When a Ga atom (neighbours O at 1.81, 1.84 and 1.87 Å; H at 1.62 Å; nearest metal Zn at 3.13 Å; 1.6 Å from the defect) at an O vacancy holding one H (charge +1; as H on metal; the missing O was bonded to 1 In, 1 Ga and 1 Zn; nearest metals Ga at 1.6 Å, Zn at 2.1 Å, In at 2.5 Å, Zn at 3.0 Å and In at 3.6 Å) in amorphous InGaZnO4 of low density (5.24 g/cm³) is calculated with HSE06 ΔSCF on r²SCAN geometries (remark: not checked against measurements; a learned potential made the glass; without the cell's charged background, about 0.2 eV higher per unit of positive charge), the Ga 2p BE shift vs. mean Ga BE of the defect-free film is 0.35 eV.
When Ge at the Σ17 (530)[001] symmetrical tilt grain boundary in body-centred cubic Mo (one solute atom per 0.87 nm²) is calculated with r2SCAN (remark: not checked against measurements), the surface segregation energy from a substitutional site in bulk Mo, solute at its most stable site on either fracture surface (negative if bound) is -2.36 eV.
When the reaction Al* + F* + Zn(C2H5)2(g) → Al(C2H5)* + ZnF(C2H5)(g) at a top Al atom (originally bonded to 3 F and 3 O) on fluorinated α-Al$_{2}$O$_{3}$ (0001) surface with an F coverage of 10.2 nm⁻² (in a rebuilt form of the surface, 1.37 nm² cell) is calculated with ωB97M-V//r²SCAN+rVV10 (remark: not checked against measurements; a state may be metastable; the starting site has a lower form; the surface has many rebuilt forms, and lower ones may exist), the ΔE of ligand uptake is 0.55 eV.
When the reaction Al-O + HF → Al-F + H-O of one molecule with one Al-O bond in amorphous Zr2Al2O7 (at one 1.76 Å bond picked for a low product, with the attacked Al bonded to 4 O, and the leaving O to 3 Al at angles of 116° and 141° to the bond) is calculated with PBE0-D3(BJ) on r²SCAN+rVV10 geometries (remark: a learned potential made the glass; the molecule splits at another bond first; the attacked bond doesn't fully break), the computed HOMO–LUMO gap of the product cell at Γ is 6.12 eV.
When near-interfacial V_O defect with one H atom added, a-SiO$_{2}$ on a-InGaZnO$_{4}$, model #2 (1.2 Å into the amorphous InGaZnO4 from interface 1) is calculated with HSE06 (remark: one site in one model; the passivant doesn't stay bonded at the defect; the defect moves or rebonds away from this site; its depth differs with its charge), the total spin magnetisation in charge state +3 is 0.00 μ_B, the nearest-neighbor distance of the H atom, to O, charge state +3 is 0.994 Å and the partial charge of the hydrogen atom from intrinsic atomic orbitals, charge state +3 is 0.36 e.
When the aqueous equilibrium [AsO2(OH)2]⁻ + H3PO4 ⇌ [As(HPO4)(OH)4]⁻ (ligand, in any protonation state: phosphate) is calculated with LC-ωPBE-D3(BJ)/SMD//B3LYP-D4 with no outer waters (remark: not checked against measurements, and ωB97M-V/SMD's mean absolute error on binding constants is 8.1 log units), the logarithm of the equilibrium constant (log_10 K) at 25 °C is 1.8.
When the AsO(OH)⁺ + OH⁻ channel in the electron-impact ion-pair dissociation of gas-phase AsO(OH)$_{2}$ is calculated with B2GP-PLYP-D3(BJ)//ωB97X-D3(BJ) (remark: not checked against measurements), the thermodynamic threshold energy at 0 K is 10.30 eV.
We ran ωB97X-D3(BJ) on gaseous GeCl2(NHMe2)⁻ (doublet, in loosely held pieces, anion of: dichloro(dimethylamine)germanium) and found that its Hirshfeld charge on Ge is -0.04 e, its minimum Hirshfeld charge on a single Cl atom is -0.69 e, its most positive Hirshfeld charge on a single Cl atom is -0.33 e, its unpaired spin population on germanium from Hirshfeld analysis is 0.83, its minimum Cl atomic spin population (Hirshfeld) is 0.00 and its most positive spin population of an individual chlorine atom from Hirshfeld analysis is 0.07.
When rock salt GaN with Zn on 2.08% of the cation sites and O on 2.08% of the anion sites (stress-free, one quasi-random Ga47ZnN47O cell) is calculated with r²SCAN+rVV10, the mean Ga charge state from Bader partitioning, positive for electron loss is 1.77 e, the mean Zn charge state from Bader partitioning, positive for electron loss is 1.22 e, the mean N charge state from Bader partitioning, positive for electron loss is -1.76 e and the mean O charge state from Bader partitioning, positive for electron loss is -1.40 e.
When an In atom (bonded to 4 O at 2.03 to 2.14 Å) in amorphous In2O3 (defect-free, quenched sample 3) is calculated with r²SCAN with semicore states (remark: such values missed their lab check, which had only other elements; a learned potential made the glass), the ¹¹⁵In nuclear quadrupole coupling constant (C_Q) is -333 MHz.
We ran transition-state theory on ωB97M-V//r²SCAN+rVV10 with a CCSD(T) cluster correction on the etch step (*Si)SiF3 + HF(g) → *SiH + SiF4(g) (HF breaking the last Si-Si back bond; once the site has reacted with 2 F2; Ge in place of one of the site's Si neighbours) on mono-F-terminated Si(100)-(2×1) (one F bonded to each dimer atom) (1.18 nm² cell) (remark: r2SCAN+rVV10 missed its lab check on barriers) and found that its log10 r (r in s⁻¹ per free site) from the gas phase at 1 Torr, 25 °C is -21.8, its log10 r (r in s⁻¹ per free site) from the gas phase at 1 Torr, 250 °C is -11.6, its log10 r (r in s⁻¹ per free site) from the gas phase at 1 Torr, 600 °C is -6.0, its log10(k/s⁻¹) from the adsorbed state at 25 °C is -17.1, its log10(k/s⁻¹) from the adsorbed state at 250 °C is -5.0 and its log10(k/s⁻¹) from the adsorbed state at 600 °C is 1.4.
When an O atom (bonded to 2 In and 2 Ga; to 1 In and 2 Ga without the defect; 2.88 Å from the defect) at interstitial H (charge -1; as a hydroxyl; nearest metals In at 2.6 Å, Ga at 2.6 Å, In at 2.8 Å, In at 2.8 Å and In at 3.1 Å) in amorphous In-Ga-O with In:Ga = 3:1 is calculated with r2SCAN (remark: not checked against measurements; a learned potential made the glass; it may ionize in a larger cell; metals trap two of the electrons, and in HSE06 such forms are almost never as stable as charge +1; includes a lasting rearrangement of the glass; without the cell's charged background, about 0.2 eV higher per unit of positive charge; with the core hole its sign may differ), the initial-state O 1s binding energy relative to the average for oxygen in the defect-free film is -0.26 eV and the O 1s binding energy shift in the initial-state approximation, relative to the same atom without the defect is 0.39 eV.
We ran harmonic transition-state theory on rev-vdW-DF2 on ScI* -> Sc* + I* on Al$_{3}$Sc(111) terminated by both Al and Sc (remark: this method missed its lab check on barriers; no saddle was found on the path) and found that its lg(k$_{fwd}$/s⁻¹) at 200 °C is 3.9, its lg(k$_{fwd}$/s⁻¹) at 300 °C is 5.6, its lg(k$_{fwd}$/s⁻¹) at 400 °C is 6.8 and its log10 of the reverse rate constant in s⁻¹ at 300 °C, per site at unit coverages is 12.8.
When a 6-atom Pt cluster on monolayer WSe2 (lowest form found, unreacted with the surface) is calculated with HSE06+D3(BJ)//r²SCAN+rVV10 (remark: the same calculation in r2SCAN+rVV10 missed its lab check; the program warned about an electronic state), the cluster binding energy per atom vs. separated adatoms on the surface (positive = bound) is 1.00 eV, the E$_{b}$/n relative to isolated gas-phase atoms (positive = bound) is 3.69 eV and the energy required to break up into separate 4- and 2-atom clusters on the surface is 2.20 eV.
When the aqueous reaction SiF(NH2)2(NHSiH3) + H2O2 → SiH3(NH2) + SiF(NH2)2(OOH) (undissociated molecules at 1 mol/L in pure water, no explicit solvent) is calculated with PBE0-D3(BJ)/SMD//B3LYP-D4 (remark: checked against only a few measurements), the free energy of reaction ΔG$_{r}$ (T = 25 °C) is -13.3 kJ mol⁻¹.
When a single Pt_Si defect 0.6 Å beneath the Si-terminated (111) surface of C54-TiSi$_{2}$ (axes a < b < c) is calculated with BEEF-vdW on rescaled rev-vdW-DF2 geometries (remark: the same calculation in rev-vdW-DF2 missed its lab check on pure metals; the clean surface is partly reconstructed; metastable, as a structure with a displaced host atom lies lower), the substitution energy E$_{sub}$ (Pt on the Si site, elemental solid reference states) is 0.15 eV and the ΔE$_{seg}$ (this site minus the equivalent site at 4.4 Å depth) is -0.27 eV.
We ran PBE0-D3(BJ)/SMD//B3LYP-D4 on the aqueous cleavage of the Si-Si bond of SiH(GeH3)(SiH3)-SiH3 (a cluster model of SiGe) by HF2⁻ (3 further explicit waters, etchant at 1 mol/L, associative path) (remark: this method missed its lab check) and found that its ΔG of the reactant complex vs. separated reactants (25 °C) is 32.2 kJ mol⁻¹, its ΔG of TS1 for Si-F bond formation at 25 °C with respect to the separate reactants is 67.9 kJ mol⁻¹, its Gibbs energy of the addition intermediate at 25 °C measured from the isolated reactants is 62.3 kJ mol⁻¹, its G$_{rel}$ of TS2 (Si–Si scission + 2 H transfers, 25 °C, zero at isolated reactants) is 130.4 kJ mol⁻¹ and its G$_{rel}$ of the product complex (25 °C, reference: infinitely separated reactants) is -13.9 kJ mol⁻¹.
When the band of the Ge-H stretch of GeH bonded to three Si (one mode per cell) at the reacting site after the step Si-H* + MoO2Cl2 → Si-MoO2Cl* + HCl on dimerized 2×1 (100) surface of Si$_{0.5}$Ge$_{0.5}$ with one hydrogen atom chemisorbed on each dimer atom (1.2 nm² cell) is calculated with rev-vdW-DF2 (remark: not checked against measurements; one random arrangement of the alloy; the product may have lower forms), the infrared band strength per cell for out-of-plane polarisation is 9.1 km/mol.
When (In, Sb) co-doped rutile TiO$_{2}$ with 2 In and 2 Sb on Ti sites in 8 formula units (lowest arrangement found, stress-free, space group C2/m) is calculated with r²SCAN+rVV10 (remark: not checked against measurements), the CN_eff(In) is 6, the maximum displacement of indium atoms from their ideal sites is 0.00 Å, the mean Sb–X distance (X = bonded atom) is 1.985 Å, the shortest Sb–ligand distance is 1.971 Å, the CN_eff(Sb) is 6 and the maximum displacement of antimony atoms from their ideal sites is 0.00 Å.
When the second intermediate in the aqueous cleavage of the B-O bond of B(OH)2-OSi(OH)3 (a cluster model of borosilicate glass) by HF with H3O⁺ (3 further explicit waters, etchant at 1 mol/L, its parts already together, associative path; at this point: adduct) is calculated with ωB97M-V/SMD//B3LYP-D4, the B-O Wiberg bond order (bond to the leaving group) is 0.83, the IAO atomic charge at the B centre is 0.98 e, the leaving-oxygen IAO charge is -0.90 e and the Wiberg bond index (WBI) for the new B-F bond is 0.73.
When wurtzite ZnO with Mg on 16.7% of the cation sites ((0001) film at +1% biaxial strain, one quasi-random Zn40Mg8O48 cell, uniform polarization reversal through the layered hexagonal structure) is calculated with PBEsol, the switched charge density along c divided by two (P$_{s}$) is 80.0 μC cm⁻².
We ran rev-vdW-DF2 with HSE06 band edges on zirconium incorporated on the aluminum sublattice (ZrAl) in CuAu-I GaAlAs$_{2}$ (an ordered alloy, with the pure elements as reservoirs) (remark: not checked against measurements) and found that its E$_{form}$ (E$_{F}$ at midgap) is 1.10 eV and its preferred defect charge q with the electron chemical potential at mid-gap is 1 e.
We ran r²SCAN+rVV10 on a protonic defect bonded to O at the (010) 180° domain wall of ferroelectric orthorhombic ZrO$_{2}$ (space group Pca2₁) (with the tetragonal pattern kept and the polar layers in register, charge +1, defect at (0.25, 0.75, 0.25) of the non-polar parent's cell, 3-fold O site, one defect per 54 Å² of wall) (remark: not checked against measurements; the proton changes its anion as the wall passes; uncorrected for its images' field, which can attract the wall) and found that its absolute energy difference between the two domains is 0.008 eV.
We ran scalar-relativistic LDA on an isolated neutral Li–Br atom pair (lowest electronic state found, relative to the separate atoms) (remark: not checked against measurements) and found that its pair interaction energy at an interatomic distance of 0.8 Å is 57.09 eV, its pair interaction energy at an interatomic distance of 0.9 Å is 38.09 eV, its pair interaction energy at an interatomic distance of 1 Å is 25.70 eV, its pair interaction energy at an interatomic distance of 1.1 Å is 16.72 eV, its pair interaction energy at an interatomic distance of 1.2 Å is 10.06 eV and its pair interaction energy at an interatomic distance of 1.3 Å is 5.228 eV.
When aqueous-phase scission of the molybdenum–oxygen bond in MoO$_{2}$(OH)-OMoO$_{2}$OH (a molecular model for MoO$_{3}$) by the OH⁻ ion (3 further explicit waters, etchant at 1 mol/L, hydrolysis) is calculated with r²SCAN-D4/SMD//B3LYP-D4 (remark: this method missed its lab check; includes the metal's uptake of water; the metal may hold too few waters; forms with a further bridge, which can be much lower, were left out), the ΔG of the reactant complex vs. separated reactants (25 °C) is -110.7 kJ mol⁻¹, the free energy barrier to Mo–O bond breaking measured from the isolated reactants at 25 °C is -79.1 kJ mol⁻¹ and the G$_{rel}$ of the product complex (25 °C, reference: infinitely separated reactants) is -93.3 kJ mol⁻¹.
When a near-interface Si dangling bond with Si-Ge, Si-O and Si-Si back bonds in the stack of SiO$_{2}$ on Si$_{0.5}$Ge$_{0.5}$(001) biaxially strained to match Si (0.7 Å into the Si0.5Ge0.5 from interface 2, total charge 0, reaction: Si• + H2O → Si-OH + H) is calculated with r²SCAN + harmonic transition-state theory (remark: one path at one site in one model; the released atom ends up bonded, not free; only H's modes are counted, with one too many at the saddle; no tunnelling; not checked against measurements), the deuterium kinetic isotope effect (k$_{H}$/k$_{D}$) for the backward reaction at 125 °C is 0.4 and the deuterium kinetic isotope effect (k$_{H}$/k$_{D}$) for the backward reaction at 400 °C is 0.6.
We ran DD-r²SCAN on Al on La's site next to F on O's site in hexagonal La2O3 (P-3m1) (in its lowest form at each charge) (remark: not checked against measurements) and found that its lowest principal elastic dipole moment at charge +1 and E$_{F}$ = E$_{v}$ (positive sign: defect expands the lattice) is -12.1 eV, its P$_{2}$ (principal elastic dipole components ordered P$_{1}$ ≤ P$_{2}$ ≤ P$_{3}$, positive = expansive), q = +1, E$_{F}$ = E$_{VBM}$ is -9.4 eV and its largest principal value of the elastic dipole tensor in charge state +1 with the Fermi level at the VBM (positive for lattice expansion) is 1.7 eV.
We ran LAK + Boltzmann transport with a constant mean free path on Sc$_{3}$Cu$_{4}$Si$_{4}$ (Immm, #71) (r2SCAN structure, axes a < b < c) (remark: the same calculation in r2SCAN missed its lab check; a component's sign depends on the scattering that is assumed; so anisotropic that a polycrystal's value can lie far from the mean) and found that its initial slope dρ_H/dB of the ordinary Hall resistivity for B ∥ a at 295 K (negative if electron-like) is 8.20 ×10⁻¹⁰ m³/C, its initial slope dρ_H/dB of the ordinary Hall resistivity for B ∥ b at 295 K (negative if electron-like) is 1.98 ×10⁻¹⁰ m³/C, its R$_{H}$ (ordinary, B → 0, B ∥ c, T = 295 K, negative if electron-like) is 12.5 ×10⁻¹⁰ m³/C and its direction-averaged initial slope dρ_H/dB of the ordinary Hall resistivity at 295 K (negative if electron-like) is 7.55 ×10⁻¹⁰ m³/C.
When a free-standing 0.76 nm thick (111) film of CoSi (P213) (12 atomic layers, unlike faces with the top one Co-terminated and cut 0.71 Å above the next Si layer, 300 K, current along [10-1]) is calculated with PBEsol on rescaled r²SCAN geometries (remark: not checked against measurements; functionals differ widely on its moments), the Sharvin conductance per unit width is 2.75 G₀/nm, the ballistic conductance normalised to cross-sectional area is 0.281 ×10¹⁵ S/m², the (G$_{bal}$/A)/(G$_{bal}$/A)_bulk is 3.69, the electrical conductivity normalized to the bulk value for the same constant relaxation time is 2.34 and the majority-spin fraction of the ballistic conductance is 36 %.
We ran r²SCAN+rVV10//rev-vdW-DF2 on dissociation of adsorbed SiIN(CH$_{3}$)$_{2}$ into SiN(CH$_{3}$)$_{2}$* and I* on Si-terminated Mo$_{3}$Si(110) (remark: the same calculation in rev-vdW-DF2 missed its lab check) and found that its barrier height from the adsorbed reactant to the transition state is 0.32 eV.
We ran rev-vdW-DF2 on AlH$_{2}$(N(CH$_{3}$)$_{2}$) adsorbed on Al-terminated Al$_{3}$Ta(110) and found that its maximum Al–H bond distance in the adsorbate is 1.78 Å.
When SiCH3 adsorbed on Si-terminated CoSi2(111) is calculated with r²SCAN+rVV10//rev-vdW-DF2 (remark: the same calculation in rev-vdW-DF2 missed its lab check), the formation energy E$_{f}$ with respect to gaseous CH$_{4}$, SiH$_{4}$ and H$_{2}$ is -0.83 eV.